Calculated properties

r2SCAN-D4//ωB97X-D3(BJ) run on initial complex formed between RuOF4 and HCOOH in the gas phase before protolytic cleavage to RuO(HCOO)F3 and HF, spin singlet (remark: not checked against measurements) finished: enthalpy at 298 K with respect to the infinitely separated reactants = -73.1 kJ mol⁻¹
harmonic transition-state theory on optB88-vdW//rev-vdW-DF2 run on reaction Cu(Cp)* + H* → Cu* + CpH* on Al/Cu-terminated η2-CuAl(001) (axes b < c < a) (remark: the same calculation in rev-vdW-DF2 missed its lab check on barriers; the saddle is only one stage's, and another may be higher; DFT didn't follow the whole path) finished: log10 of the forward rate coefficient in s⁻¹ per surface site at 200 °C, for unit coverages of the reactants = -1.9, log10 of the forward rate coefficient in s⁻¹ per surface site at 300 °C, for unit coverages of the reactants = 0.3, log10 of the forward rate coefficient in s⁻¹ per surface site at 400 °C, for unit coverages of the reactants = 1.9, log10 of the backward rate constant in site⁻¹ s⁻¹ at 300 °C and unit coverages = 1.1
rev-vdW-DF2//r2SCAN+rVV10 run on 2×1-reconstructed Ge(100) with OH and H sharing each dimer and no alternation of the OH side along the row, reaction O-H* + SiCl4 → O-SiCl3* + HCl (first ligand exchange), surface supercell of 1.28 nm² (remark: r2SCAN+rVV10 missed its lab check on barriers) finished: Ea (relative to the adsorbed state) = 0.40 eV, ETS − E(separated reactants) = -0.09 eV, reverse activation barrier measured from the adsorbed final state = 0.79 eV, max(Ej − Ei) over all states i and later states j of the reaction path, including the desorbed state = 0.40 eV
rev-vdW-DF2 run on P at a subsurface interstitial site of the Co/Si-terminated CoSi2(110) surface, P: 1.2 at./nm², strongest-binding site ≤ 2.15 Å deep finished: Δr_max (host atoms) = 0.37 angstrom, host-lattice distortion energy E_dist = 1.58 eV
HSE06 on r2SCAN geometries run on InGaZnO4 (amorphous, quench rate = 3 K/ps), In atom (bonded to 6 O; to 5 O without the defect; 2.65 Å from the defect) at interstitial H (charge +1; as a hydroxyl; nearest metals Ga at 2.5 Å, In at 2.7 Å, Ga at 2.9 Å, In at 3.1 Å and Zn at 3.1 Å) (remark: such values missed their lab check, which had only other elements; a learned potential made the glass) finished: C_Q(¹¹⁵In) = -374 MHz
r2SCAN+rVV10 run on a single V adatom on monolayer MoSe2 finished: dTS(ad–Se), shortest, lowest-barrier hop = 2.47 angstrom, saddle-point height over the outermost atom of the clean surface, lowest-energy hopping path = 1.75 angstrom, Bader partial charge at the lowest-barrier hop's transition state = 0.69 e, absolute Hirshfeld spin moment of the adatom at the saddle point of the easiest hop = 3.74 μB
HSE06-D3(BJ)//r2SCAN+rVV10 run on InF3(01-12), reaction In* + 3 F* + 2 NMe3(g) → In vacancy + InF3(NMe3)2(g) at a top In atom (originally bonded to 6 F), 1.17 nm² cell (remark: not checked against measurements) finished: ΔE_rxn per atom removed (overall reaction) = 1.94 eV
r2SCAN meta-GGA run on amorphous In-Ga-Zn-O (In:Ga:Zn = 2:1:3), O atom (bonded to 1 In, 1 Ga and 1 Zn; 2.76 Å from the defect) at an O vacancy holding one H (charge -1; as H on metal; the missing O was bonded to 1 In and 2 Zn; nearest metals Zn at 1.2 Å, In at 1.8 Å, Zn at 2.0 Å, Zn at 3.2 Å and Zn at 3.3 Å) (remark: such values missed their lab check; a learned potential made the glass; it may ionize in a larger cell; metals trap two of the electrons, and in HSE06 such forms are almost never as stable as charge +1) finished: ¹⁷O quadrupolar coupling constant C_Q = 4.53 MHz, EFG asymmetry parameter η = 0.59